Relaxed structures from a DFT study of NF3 adsorbed on GaN(0001), with NH2 on three in four of the top Ga atoms and NH3 on the rest

They can include metastable forms and reference structures, such as a clean host or a free molecule. Learned potentials proposed many of the starting structures, and made any amorphous part.

A slab (F3Ga48H36N61), relaxed in r2SCAN+rVV10 with the first 57 atoms held:
148
Lattice="11.0056 0 0 -5.5028 9.5311 0 0 0 29" pbc="T T F"
H 1.828 0.011 5
H -0.904 1.588 5
H 1.828 3.165 5
H 7.331 3.188 5
H 4.598 4.766 5
H 7.33 6.342 5
H 1.827 6.365 5
H -0.904 7.942 5
H 1.828 9.52 5
N 7.339 0.003 6.02
N 4.586 1.588 5.954
N 10.085 1.588 6.02
N 1.836 3.18 6.02
N 7.339 3.174 6.02
N -0.917 4.766 5.954
N 4.582 4.766 6.02
N -3.667 6.357 6.02
N 1.836 6.351 6.02
N -0.921 7.942 6.02
N 4.586 7.943 5.954
N -3.667 9.528 6.02
Ga 3.708 0.068 6.603
Ga 0.917 1.588 6.64
Ga 6.341 1.589 6.604
Ga 3.708 3.109 6.603
Ga -1.795 3.245 6.604
Ga 0.839 4.766 6.603
Ga 6.42 4.766 6.64
Ga -1.795 6.286 6.603
Ga 3.708 6.422 6.603
Ga 0.917 7.943 6.64
Ga 6.342 7.943 6.603
Ga 3.708 9.463 6.604
N 3.668 0 8.56
N 9.171 0 8.56
N 0.917 1.589 8.56
N 6.42 1.589 8.56
N -1.834 3.177 8.56
N 3.668 3.177 8.56
N 0.917 4.766 8.56
N 6.42 4.766 8.56
N -1.834 6.354 8.56
N 3.668 6.354 8.56
N -4.586 7.943 8.56
N 0.917 7.943 8.56
Ga 1.834 0 9.198
Ga 7.337 0 9.198
Ga -0.917 1.589 9.198
Ga 4.586 1.589 9.198
Ga 1.834 3.177 9.198
Ga 7.337 3.177 9.198
Ga -0.917 4.766 9.198
Ga 4.586 4.766 9.198
Ga -3.668 6.354 9.198
Ga 1.834 6.354 9.198
Ga -0.917 7.943 9.198
Ga 4.586 7.943 9.198
N 1.835 0.004 11.144
N -0.912 1.586 11.138
N 4.586 1.587 11.146
N 1.83 3.172 11.136
N 7.337 3.183 11.137
N -0.919 4.766 11.146
N 4.592 4.765 11.136
N 1.832 6.361 11.136
N 7.333 6.354 11.144
N -0.915 7.94 11.144
N 4.587 7.945 11.146
N 1.829 9.529 11.137
Ga 9.164 0.005 11.782
Ga 0.916 1.588 11.804
Ga 6.427 1.593 11.782
Ga 3.664 3.182 11.777
Ga 9.171 3.169 11.781
Ga 0.923 4.767 11.776
Ga 6.421 4.766 11.804
Ga 3.667 6.349 11.776
Ga -1.84 6.356 11.791
Ga -4.582 7.947 11.792
Ga 0.917 7.944 11.803
Ga -1.833 9.527 11.791
N 9.155 0.005 13.724
N 0.917 1.587 13.743
N 6.432 1.6 13.724
N 3.662 3.186 13.715
N 9.175 3.161 13.722
N 0.927 4.768 13.714
N 6.422 4.768 13.743
N 3.666 6.346 13.713
N -1.845 6.35 13.744
N 0.916 7.944 13.741
N -4.584 7.955 13.746
N -1.825 9.526 13.745
Ga 4.592 1.603 14.286
Ga -0.909 4.754 14.283
Ga 4.571 7.942 14.286
Ga 1.844 0.015 14.406
Ga 7.323 0.003 14.4
Ga 10.093 1.576 14.399
Ga 1.831 3.18 14.393
Ga 7.346 3.189 14.399
Ga 4.585 4.763 14.393
Ga 1.838 6.355 14.39
Ga 7.32 6.356 14.406
Ga -0.91 7.928 14.4
N 7.176 0.075 16.314
N 1.983 0.168 16.308
N 10.104 1.417 16.313
N 4.643 1.7 16.277
N 1.731 3.2 16.306
N 7.479 3.28 16.313
N -0.858 4.661 16.274
N 4.617 4.671 16.305
N 1.899 6.433 16.302
N 7.12 6.405 16.309
N -0.854 7.733 16.303
N 4.46 7.941 16.277
H 4.689 2.705 16.538
H -0.01 4.121 16.538
H 3.567 7.479 16.538
H 5.483 1.185 16.591
H 1.841 2.223 16.589
H -1.724 4.191 16.585
H 5.409 5.253 16.588
H -0.786 5.611 16.646
H 0.996 6.83 16.573
H 4.487 8.926 16.589
H 8.036 0.448 16.708
H 3.785 1.288 16.651
H -0.069 1.87 16.679
H 9.347 1.972 16.704
H 7.371 2.348 16.706
H 2.553 3.649 16.701
H 6.674 3.78 16.679
H 3.818 5.159 16.698
H 1.866 5.497 16.698
H -3.661 7.308 16.708
H 5.246 7.403 16.652
H -1.753 7.481 16.695
H 1.641 8.66 16.684
H -2.858 9.048 16.713
H 1.114 0.096 16.826
H 7.62 5.696 16.834
H -0.497 8.529 16.819
N 0.018 6.496 19.111
F 0.51 7.78 19.213
F -1.346 6.704 19.284
F 0.371 5.963 20.334

A slab (F3Ga48H36N61), relaxed in r2SCAN+rVV10 with the first 57 atoms held:
148
Lattice="11.0056 0 0 -5.5028 9.5311 0 0 0 29" pbc="T T F"
H 1.828 0.011 5
H -0.904 1.588 5
H 1.828 3.165 5
H 7.331 3.188 5
H 4.598 4.766 5
H 7.33 6.342 5
H 1.827 6.365 5
H -0.904 7.942 5
H 1.828 9.52 5
N 7.339 0.003 6.02
N 4.586 1.588 5.954
N 10.085 1.588 6.02
N 1.836 3.18 6.02
N 7.339 3.174 6.02
N -0.917 4.766 5.954
N 4.582 4.766 6.02
N -3.667 6.357 6.02
N 1.836 6.351 6.02
N -0.921 7.942 6.02
N 4.586 7.943 5.954
N -3.667 9.528 6.02
Ga 3.708 0.068 6.603
Ga 0.917 1.588 6.64
Ga 6.341 1.589 6.604
Ga 3.708 3.109 6.603
Ga -1.795 3.245 6.604
Ga 0.839 4.766 6.603
Ga 6.42 4.766 6.64
Ga -1.795 6.286 6.603
Ga 3.708 6.422 6.603
Ga 0.917 7.943 6.64
Ga 6.342 7.943 6.603
Ga 3.708 9.463 6.604
N 3.668 0 8.56
N 9.171 0 8.56
N 0.917 1.589 8.56
N 6.42 1.589 8.56
N -1.834 3.177 8.56
N 3.668 3.177 8.56
N 0.917 4.766 8.56
N 6.42 4.766 8.56
N -1.834 6.354 8.56
N 3.668 6.354 8.56
N -4.586 7.943 8.56
N 0.917 7.943 8.56
Ga 1.834 0 9.198
Ga 7.337 0 9.198
Ga -0.917 1.589 9.198
Ga 4.586 1.589 9.198
Ga 1.834 3.177 9.198
Ga 7.337 3.177 9.198
Ga -0.917 4.766 9.198
Ga 4.586 4.766 9.198
Ga -3.668 6.354 9.198
Ga 1.834 6.354 9.198
Ga -0.917 7.943 9.198
Ga 4.586 7.943 9.198
N 1.836 0.003 11.144
N -0.912 1.586 11.137
N 4.586 1.587 11.146
N 1.83 3.172 11.136
N 7.337 3.183 11.137
N -0.919 4.766 11.146
N 4.592 4.765 11.136
N 1.832 6.36 11.136
N 7.334 6.354 11.144
N -0.915 7.94 11.144
N 4.587 7.944 11.146
N 1.829 9.528 11.137
Ga 9.164 0.005 11.781
Ga 0.917 1.588 11.804
Ga 6.427 1.593 11.781
Ga 3.665 3.182 11.777
Ga 9.171 3.169 11.782
Ga 0.923 4.767 11.777
Ga 6.421 4.766 11.804
Ga 3.667 6.348 11.776
Ga -1.839 6.356 11.792
Ga -4.581 7.947 11.791
Ga 0.916 7.944 11.803
Ga -1.833 9.526 11.791
N 9.156 0.005 13.722
N 0.917 1.586 13.743
N 6.432 1.601 13.722
N 3.662 3.185 13.715
N 9.175 3.161 13.723
N 0.927 4.767 13.714
N 6.422 4.767 13.743
N 3.665 6.345 13.714
N -1.844 6.35 13.746
N 0.915 7.944 13.742
N -4.583 7.954 13.744
N -1.825 9.524 13.745
Ga 4.592 1.603 14.286
Ga -0.908 4.753 14.286
Ga 4.572 7.941 14.283
Ga 1.845 0.014 14.404
Ga 7.323 0.004 14.396
Ga 10.094 1.575 14.399
Ga 1.832 3.179 14.393
Ga 7.346 3.188 14.399
Ga 4.585 4.763 14.394
Ga 1.838 6.355 14.391
Ga 7.32 6.356 14.405
Ga -0.909 7.927 14.405
N 7.179 0.07 16.309
N 1.987 0.164 16.307
N 10.104 1.411 16.313
N 4.645 1.697 16.277
N 1.731 3.195 16.305
N 7.478 3.275 16.312
N -0.853 4.657 16.278
N 4.619 4.668 16.307
N 1.899 6.433 16.304
N 7.119 6.403 16.308
N -0.849 7.727 16.308
N 4.467 7.935 16.273
H 4.691 2.701 16.538
H -0.006 4.115 16.538
H 3.573 7.473 16.532
H 5.484 1.181 16.589
H 3.786 1.285 16.649
H 1.842 2.217 16.586
H -1.72 4.187 16.589
H 5.41 5.251 16.59
H 0.993 6.82 16.581
H 5.253 7.395 16.643
H 4.492 8.919 16.589
H 8.042 0.436 16.703
H -0.068 1.861 16.68
H 9.349 1.968 16.706
H 7.375 2.342 16.703
H 2.552 3.644 16.702
H 6.668 3.769 16.679
H 3.82 5.152 16.707
H 1.882 5.497 16.701
H -0.781 5.606 16.653
H -3.651 7.303 16.708
H -1.744 7.474 16.708
H 1.649 8.648 16.662
H -2.846 9.047 16.703
H 1.122 0.083 16.829
H 7.615 5.686 16.827
H -0.477 8.51 16.833
N 2.58 7.883 19.083
F 1.233 7.604 19.225
F 3.153 6.658 19.362
F 2.841 8.583 20.249

A slab (F3Ga48H36N61), relaxed in r2SCAN+rVV10 with the first 57 atoms held:
148
Lattice="11.0056 0 0 -5.5028 9.5311 0 0 0 29" pbc="T T F"
H 1.828 0.011 5
H -0.904 1.588 5
H 1.828 3.165 5
H 7.331 3.188 5
H 4.598 4.766 5
H 7.33 6.342 5
H 1.827 6.365 5
H -0.904 7.942 5
H 1.828 9.52 5
N 7.339 0.003 6.02
N 4.586 1.588 5.954
N 10.085 1.588 6.02
N 1.836 3.18 6.02
N 7.339 3.174 6.02
N -0.917 4.766 5.954
N 4.582 4.766 6.02
N -3.667 6.357 6.02
N 1.836 6.351 6.02
N -0.921 7.942 6.02
N 4.586 7.943 5.954
N -3.667 9.528 6.02
Ga 3.708 0.068 6.603
Ga 0.917 1.588 6.64
Ga 6.341 1.589 6.604
Ga 3.708 3.109 6.603
Ga -1.795 3.245 6.604
Ga 0.839 4.766 6.603
Ga 6.42 4.766 6.64
Ga -1.795 6.286 6.603
Ga 3.708 6.422 6.603
Ga 0.917 7.943 6.64
Ga 6.342 7.943 6.603
Ga 3.708 9.463 6.604
N 3.668 0 8.56
N 9.171 0 8.56
N 0.917 1.589 8.56
N 6.42 1.589 8.56
N -1.834 3.177 8.56
N 3.668 3.177 8.56
N 0.917 4.766 8.56
N 6.42 4.766 8.56
N -1.834 6.354 8.56
N 3.668 6.354 8.56
N -4.586 7.943 8.56
N 0.917 7.943 8.56
Ga 1.834 0 9.198
Ga 7.337 0 9.198
Ga -0.917 1.589 9.198
Ga 4.586 1.589 9.198
Ga 1.834 3.177 9.198
Ga 7.337 3.177 9.198
Ga -0.917 4.766 9.198
Ga 4.586 4.766 9.198
Ga -3.668 6.354 9.198
Ga 1.834 6.354 9.198
Ga -0.917 7.943 9.198
Ga 4.586 7.943 9.198
N 1.836 0.003 11.144
N -0.912 1.586 11.137
N 4.586 1.587 11.146
N 1.83 3.172 11.136
N 7.337 3.183 11.137
N -0.919 4.767 11.146
N 4.592 4.764 11.136
N 1.831 6.36 11.136
N 7.334 6.354 11.144
N -0.915 7.94 11.145
N 4.587 7.944 11.146
N 1.829 9.528 11.137
Ga 9.164 0.004 11.78
Ga 0.917 1.588 11.803
Ga 6.427 1.593 11.783
Ga 3.665 3.182 11.777
Ga 9.171 3.169 11.781
Ga 0.923 4.767 11.777
Ga 6.421 4.766 11.804
Ga 3.666 6.348 11.776
Ga -1.839 6.356 11.792
Ga -4.581 7.946 11.791
Ga 0.917 7.944 11.804
Ga -1.833 9.526 11.792
N 9.155 0.004 13.721
N 0.918 1.587 13.741
N 6.432 1.599 13.724
N 3.662 3.184 13.715
N 9.174 3.162 13.722
N 0.927 4.767 13.715
N 6.422 4.767 13.743
N -1.845 6.35 13.746
N 3.665 6.344 13.713
N 0.915 7.944 13.744
N -4.584 7.954 13.745
N -1.825 9.524 13.746
Ga 4.592 1.602 14.286
Ga -0.908 4.753 14.286
Ga 4.571 7.94 14.281
Ga 1.844 0.015 14.404
Ga 7.324 0.003 14.4
Ga 10.093 1.575 14.394
Ga 1.832 3.179 14.393
Ga 7.347 3.188 14.399
Ga 4.585 4.762 14.393
Ga 1.838 6.355 14.393
Ga 7.32 6.356 14.406
Ga -0.909 7.927 14.405
N 7.182 0.073 16.315
N 1.985 0.164 16.307
N 10.109 1.419 16.306
N 4.645 1.698 16.278
N 1.731 3.194 16.306
N 7.48 3.278 16.313
N -0.852 4.661 16.278
N 4.62 4.668 16.305
N 1.904 6.433 16.305
N 7.118 6.405 16.309
N -0.848 7.73 16.308
N 4.462 7.939 16.271
H 4.691 2.703 16.538
H -0.006 4.118 16.539
H 3.568 7.478 16.534
H 5.485 1.183 16.591
H 1.842 2.217 16.588
H -1.719 4.192 16.59
H 5.41 5.253 16.587
H 1.002 6.827 16.587
H 5.249 7.405 16.646
H 4.488 8.925 16.577
H 8.04 0.451 16.708
H 3.787 1.286 16.652
H -0.062 1.877 16.663
H 9.354 1.975 16.701
H 7.377 2.346 16.707
H 2.551 3.645 16.704
H 6.672 3.775 16.679
H 3.82 5.153 16.701
H 1.882 5.498 16.702
H -0.779 5.611 16.65
H -3.656 7.307 16.707
H -1.744 7.479 16.71
H 1.656 8.656 16.682
H -2.847 9.046 16.7
H 1.118 0.071 16.824
H 7.616 5.692 16.829
H -0.478 8.518 16.827
N 10.776 0.081 19.079
F 9.399 0.036 19.181
F 0.033 1.408 19.339
F 5.659 9.013 20.267

A slab (F3Ga48H36N61), relaxed in r2SCAN+rVV10 with the first 57 atoms held:
148
Lattice="11.0056 0 0 -5.5028 9.5311 0 0 0 29" pbc="T T F"
H 1.828 0.011 5
H -0.904 1.588 5
H 1.828 3.165 5
H 7.331 3.188 5
H 4.598 4.766 5
H 7.33 6.342 5
H 1.827 6.365 5
H -0.904 7.942 5
H 1.828 9.52 5
N 7.339 0.003 6.02
N 4.586 1.588 5.954
N 10.085 1.588 6.02
N 1.836 3.18 6.02
N 7.339 3.174 6.02
N -0.917 4.766 5.954
N 4.582 4.766 6.02
N -3.667 6.357 6.02
N 1.836 6.351 6.02
N -0.921 7.942 6.02
N 4.586 7.943 5.954
N -3.667 9.528 6.02
Ga 3.708 0.068 6.603
Ga 0.917 1.588 6.64
Ga 6.341 1.589 6.604
Ga 3.708 3.109 6.603
Ga -1.795 3.245 6.604
Ga 0.839 4.766 6.603
Ga 6.42 4.766 6.64
Ga -1.795 6.286 6.603
Ga 3.708 6.422 6.603
Ga 0.917 7.943 6.64
Ga 6.342 7.943 6.603
Ga 3.708 9.463 6.604
N 3.668 0 8.56
N 9.171 0 8.56
N 0.917 1.589 8.56
N 6.42 1.589 8.56
N -1.834 3.177 8.56
N 3.668 3.177 8.56
N 0.917 4.766 8.56
N 6.42 4.766 8.56
N -1.834 6.354 8.56
N 3.668 6.354 8.56
N -4.586 7.943 8.56
N 0.917 7.943 8.56
Ga 1.834 0 9.198
Ga 7.337 0 9.198
Ga -0.917 1.589 9.198
Ga 4.586 1.589 9.198
Ga 1.834 3.177 9.198
Ga 7.337 3.177 9.198
Ga -0.917 4.766 9.198
Ga 4.586 4.766 9.198
Ga -3.668 6.354 9.198
Ga 1.834 6.354 9.198
Ga -0.917 7.943 9.198
Ga 4.586 7.943 9.198
N 1.836 0.004 11.145
N -0.912 1.586 11.137
N 4.587 1.587 11.146
N 1.831 3.172 11.136
N 7.337 3.183 11.137
N -0.919 4.766 11.146
N 4.593 4.765 11.136
N 1.832 6.36 11.136
N 7.334 6.354 11.144
N -0.915 7.94 11.144
N 4.588 7.945 11.146
N 1.83 9.529 11.137
Ga 9.165 0.005 11.782
Ga 0.917 1.588 11.804
Ga 6.428 1.593 11.782
Ga 3.665 3.182 11.777
Ga 9.171 3.169 11.782
Ga 0.923 4.767 11.777
Ga 6.421 4.766 11.804
Ga 3.667 6.349 11.776
Ga -1.839 6.356 11.791
Ga -4.581 7.947 11.792
Ga 0.916 7.944 11.802
Ga -1.833 9.526 11.792
N 9.157 0.006 13.724
N 0.918 1.587 13.744
N 6.433 1.6 13.723
N 3.663 3.185 13.715
N 9.175 3.161 13.723
N 0.927 4.768 13.714
N 6.422 4.768 13.743
N 3.667 6.346 13.713
N -1.845 6.351 13.745
N 0.915 7.945 13.741
N -4.583 7.955 13.746
N -1.825 9.524 13.746
Ga 4.593 1.603 14.286
Ga -0.909 4.754 14.284
Ga 4.572 7.942 14.285
Ga 1.845 0.015 14.405
Ga 7.324 0.003 14.399
Ga 10.094 1.576 14.4
Ga 1.832 3.18 14.392
Ga 7.347 3.189 14.399
Ga 4.585 4.763 14.394
Ga 1.839 6.358 14.388
Ga 7.32 6.356 14.404
Ga -0.909 7.927 14.405
N 7.179 0.069 16.313
N 1.986 0.165 16.308
N 10.107 1.417 16.315
N 4.647 1.696 16.278
N 1.742 3.198 16.305
N 7.479 3.277 16.313
N -0.858 4.658 16.275
N 4.623 4.668 16.306
N 1.906 6.43 16.299
N 7.12 6.404 16.307
N -0.847 7.727 16.308
N 4.464 7.939 16.276
H 4.696 2.7 16.54
H -0.012 4.118 16.537
H 3.572 7.475 16.537
H 5.487 1.178 16.589
H 1.843 2.219 16.586
H -1.725 4.187 16.584
H 5.414 5.253 16.587
H 1.001 6.814 16.585
H 5.251 7.402 16.648
H 4.49 8.924 16.589
H 8.037 0.446 16.707
H 3.789 1.284 16.652
H -0.066 1.869 16.683
H 9.351 1.97 16.709
H 7.376 2.345 16.705
H 2.574 3.636 16.693
H 6.671 3.773 16.679
H 3.825 5.15 16.709
H 1.886 5.488 16.678
H -0.785 5.607 16.651
H -3.655 7.305 16.706
H -1.745 7.48 16.707
H 1.652 8.651 16.675
H -2.85 9.047 16.708
H 1.119 0.088 16.829
H 7.618 5.69 16.827
H -0.477 8.516 16.827
N 1.027 4.858 19.037
F 2.386 4.647 19.173
F 0.507 3.671 19.513
F 0.772 5.718 20.09
